DFT results

r²SCAN+U+rVV10 run on V2O3(OH)2 (C2/m, #12) finished: K/G = 2.43, longitudinal speed of sound = 6.13 km/s, shear wave velocity = 3.16 km/s, Debye velocity = 3.54 km/s, T_Debye = 498 K, minimum lattice contribution to the thermal conductivity = 1.5 W/m·K
r²SCAN run on Sc2Se3 (P-31c) finished: closest Sc–Se contact distance = 2.67 Å